Computed values

When Ga11Cs8 [R-3c] is calculated with DFT (r2SCAN), the electron population outside the atomic regions per formula unit is 0.31.